Simulation summary

Calculations on an isolated pair of neutral Be and Mn atoms (lowest electronic state found, relative to the separate atoms) with scalar-relativistic r²SCAN (remark: not checked against measurements) yield an energy relative to the separated atoms at R = 0.35 Å of 616.7 eV, an energy relative to the separated atoms at R = 0.4 Å of 438.0 eV, an energy relative to the separated atoms at R = 0.45 Å of 321.9 eV, an energy relative to the separated atoms at R = 0.5 Å of 242.2 eV, an energy relative to the separated atoms at R = 0.6 Å of 140.6 eV and an energy relative to the separated atoms at R = 0.7 Å of 81.49 eV. With DFT (r2SCAN), we obtain for an In atom (neighbours O at 2.06, 2.14, 2.24, 2.24 and 2.63 Å; nearest metal Ga at 3.01 Å; 1.98 Å from the defect) with the most spin in its sphere at an O vacancy (charge +1; the missing O was bonded to 1 In, 1 Ga and 1 Zn; nearest metals Ga at 1.7 Å, In at 2.0 Å, Zn at 2.5 Å, Ga at 3.2 Å and Ga at 3.5 Å) in amorphous In-Ga-Zn oxide (In:Ga:Zn = 1:4:1) (remark: not checked against measurements; a learned potential made the glass; this method's Ga and In couplings were 30 to 70% too small in two measured radicals; the isotropic part lacks core polarization; this form is never the stable one in HSE06) an isotropic ¹¹⁵In HFCC of 1869 MHz, a ¹¹⁵In hyperfine coupling tensor principal component (smallest in magnitude) of 1795 MHz, a principal ¹¹⁵In hyperfine coupling constant of intermediate magnitude of 1799 MHz and a largest-magnitude principal value of the ¹¹⁵In hyperfine tensor of 2013 MHz.